| Compound | Space group | Case | Theory | Remark | Result |
|---|---|---|---|---|---|
| reaction chd* → cyclo[CH2CHCHCHCHCH]* + H* on Si-terminated tetragonal WSi2(112) | - | chd: 1,3-cyclohexadiene | optB88-vdW//rev-vdW-DF2 | the same calculation in rev-vdW-DF2 missed its lab check | forward activation barrier from the adsorbed reactant 1.38 eV; saddle-point energy with respect to the gaseous reactant -0.75 eV |
| amorphous Al₂O₃ film surface with an areal OH density of 7.2/nm² | - | reaction O-H* + MoCl5 → O-MoCl4* + HCl at a full inhibitor layer of butyl(dimethylamino)dimethylsilane (bound by SiMe2(nBu)(NMe2) + H* → SiC6H15* + C2H7N; 2.7 per nm²), 1.11 nm² of surface per supercell | rev-vdW-DF2//r2SCAN+rVV10 | not checked against measurements; a higher saddle may lie on the way; from a constrained structure, not a true saddle; one patch of a glass that a learned potential made; the slab has a lower form | saddle-point energy relative to the isolated reactants 2.59 eV; activation barrier relative to the adsorbed state 3.17 eV; transition-state energy difference between the inhibited and uninhibited surfaces (inhibited − uninhibited, each at its best site) 3.61 eV |
| fcc Al Σ25(534)[112̄] STGB | - | - | DFT (r2SCAN) | not checked against measurements | work of separation of the interface 1.47 J/m² |
| decomposition of surface-bound CHNH₂ to surface-bound CNH₂ and hydrogen adatom on Ni(111) | - | - | harmonic transition-state theory on optB88-vdW//rev-vdW-DF2 | the same calculation in rev-vdW-DF2 missed its lab check on barriers | log10 k_fwd (s⁻¹) at 200 °C 13.0; log10 k_fwd (s⁻¹) at 300 °C 13.1; log10 k_fwd (s⁻¹) at 400 °C 13.1; base-10 logarithm of the per-site reverse rate constant in s⁻¹ at 300 °C and unit coverages 5.4 |
| O-site Cl dopant in a-InGaZnO₄ | - | oxygen position formerly bound to gallium (1.82 Å), zinc (2.01 Å) and indium (2.11 Å) | DD-PBE0 | a learned potential made the glass; not checked against measurements; one site in one model | reaction energy ΔE for V_O (charge 0) + ½Cl₂ → filled site (charge +1) with EF at the conduction band minimum (negative if favourable) -1.24 eV; reaction energy ΔE for V_O (charge +2) + ½Cl₂ → filled site (charge +1) with EF at the conduction band minimum (negative if favourable) -2.45 eV |
| clean cobalt (0001) surface | - | ordered monolayer of the sulfonic acid C12H26O3S (R-SO3H → RSO3* + ½ H2, R = dodecyl), surface density 3.81 molecules per nm², 1 in each cell | BEEF-vdW on rev-vdW-DF2 geometries | not checked against measurements | energy of reaction per attached molecule starting from the unfunctionalised substrate and the gas (negative if downhill) -1.45 eV; bare-surface work function Φ0 5.14 eV |
| elementary step AlCl₂F* → AlClF* + Cl* at the Al/Co-terminated (110) surface of CoAl | - | - | RPBE//rev-vdW-DF2 | this method puts whole depositions too far uphill | reaction energy with each species adsorbed separately -0.15 eV |
| TiN | Fm-3m | in uniaxial strain normal to (100), lateral lattice held | DFT (r2SCAN) | not checked against measurements; approximate; only a few wavevectors were tested | Cauchy stress at the first lattice instability (soft-phonon type) 29.7 GPa; nominal tensile strain at the onset of instability 7.6 % |
| splitting of Nb(SH)₂⁺ in vacuum into neutral Nb(SH) and the SH cation | - | - | ωB97M-V//ωB97X-D3(BJ) | not checked against measurements | 0 K dissociation energy 6.73 eV |
| orthorhombic lanthanum nickel silicide (LaNi₄Si) | Cmmm | after r2SCAN structural relaxation, unit cell with c < a < b | DFT (PBEsol) | - | (ρ₀λ)_a, constant mean free path 16.4 ×10⁻¹⁶ Ω m²; b-axis ρ₀λ figure of merit in the constant-mean-free-path approximation 9.52 ×10⁻¹⁶ Ω m²; (ρ₀λ)_c, constant mean free path 11.6 ×10⁻¹⁶ Ω m²; resistivity scaling figure of merit ρλ (constant-λ approximation, from orientation-averaged σ) 11.9 ×10⁻¹⁶ Ω m² |
| bare Cu(111) | - | reaction Hf(NMe2)4 → Hf(NMe2)3* + NMe2* (Hf(NMe2)4 = tetrakis(dimethylamido)hafnium) at a full inhibitor layer of (dimethylamino)dimethyl(octyl)silane (bound by SiMe2(nOct)(NMe2) → SiC12H28N* + ½ H2; 1.3 per nm²), 1.48 nm² cell | rev-vdW-DF2//r2SCAN+rVV10 | not checked against measurements; an unconfirmed saddle; the inhibitors move aside, over an unknown barrier | saddle-point energy relative to the isolated reactants 0.70 eV; activation barrier relative to the adsorbed state 1.38 eV |
| a-SiO₂ with 4.1 surface OH sites per nm² | - | etch step (*O)SiF3 + H2(g) → *OH + SiHF3(g) (H2 breaking the last Si-O back bond; once the site has reacted with 2 HF), initial coordination shell of the reacting Si: 3 F at 1.56, 1.57 and 1.57 Å plus 1 O at 1.60 Å, scissile bond 1.60 Å, supercell area 1.45 nm² | r2SCAN+rVV10 | one patch of a glass that a learned potential made; one site of one small amorphous model; the surface is metastable, as it has a lower form | new O-H bond length in the product 0.97 Å |